Compound  Symmetry  Case  Method  Remark  Result
W2STe3  Pm  sheet, 1 layer  r²SCAN+D3(BJ)  -  mean distance to the closest neighbouring atom 2.627 Å; height difference Δz between the highest and lowest atoms 4.168 Å; unit-cell parameter a 3.402 Å; unit-cell parameter b 6.048 Å
B8 barium oxide (10-10) surface  -  9.7 Å thick film  hybrid DFT (HSE06)  -  mean distance to the closest neighbouring atom 2.647 Å; distance between the top and bottom atomic planes of the slab 8.291 Å; minimum atomic pair distance r_min 2.593 Å
Ba8Ca  I4/mmm  (100) surface, 12.8 Å film  DFT (r2SCAN)  doubtful: the cells may differ in a second way, such as a distortion that only some of them made, so their differences needn't come from the stated change  mean distance to the closest neighbouring atom 4.251 Å; distance between the top and bottom atomic planes of the slab 11.10 Å; minimum atomic pair distance r_min 4.185 Å
tetragonal Fe2Co (110) surface  No. 139  9.9 Å thick film  DFT (r2SCAN)  -  mean distance to the closest neighbouring atom 2.413 Å; distance between the top and bottom atomic planes of the slab 7.997 Å; minimum atomic pair distance r_min 2.378 Å
trigonal TaMo5 (11-20) surface  No. 164  4.5 Å thick film  DFT (r2SCAN)  -  mean distance to the closest neighbouring atom 2.567 Å; distance between the top and bottom atomic planes of the slab 2.259 Å; minimum atomic pair distance r_min 2.545 Å
MnAl2Ge  -  (001) surface slab, approximately 8 Å thick, indexed in the ordered unit cell, with In on the outermost Al sites  DFT-PBEsol  -  mean distance to the closest neighbouring atom 2.585 Å; height difference Δz between the highest and lowest atoms 8.203 Å; minimum distance d_min from a substitution site to any atom in the rest of the slab 3.012 Å
orthorhombic Ca3Mg2In2 (001) surface  No. 71  10.5 Å thick film  DFT (r2SCAN)  -  mean distance to the closest neighbouring atom 3.122 Å; distance between the top and bottom atomic planes of the slab 8.296 Å; minimum atomic pair distance r_min 2.938 Å
trigonal ordered Hf1.5Zr0.5BiAs (11-20) surface  No. 156  3.9 Å thick film  DFT (r2SCAN)  -  mean distance to the closest neighbouring atom 2.702 Å; distance between the top and bottom atomic planes of the slab 3.503 Å; minimum atomic pair distance r_min 2.610 Å
ScZr2Rh4Zn  R-3m  (11-20) surface, 6.7 Å film  DFT (r2SCAN)  -  mean distance to the closest neighbouring atom 2.665 Å; distance between the top and bottom atomic planes of the slab 4.783 Å; minimum atomic pair distance r_min 2.612 Å
tetragonal Ta2NbWC4 (110) surface  No. 99  8.8 Å thick film  DFT (r2SCAN)  -  mean distance to the closest neighbouring atom 2.132 Å; distance between the top and bottom atomic planes of the slab 6.954 Å; minimum atomic pair distance r_min 2.062 Å
cubic Mn3Pt (111) surface  No. 221  6.2 Å thick film  DFT-PBEsol  doubtful  mean distance to the closest neighbouring atom 2.498 Å; distance between the top and bottom atomic planes of the slab 4.183 Å; minimum atomic pair distance r_min 2.462 Å
Au6AgIn2  -  (100) surface slab, approximately 9 Å thick, with Sn on the outermost In sites  DFT-PBEsol  -  mean distance to the closest neighbouring atom 2.798 Å; height difference Δz between the highest and lowest atoms 7.552 Å; minimum distance d_min from a substitution site to any atom in the rest of the slab 2.795 Å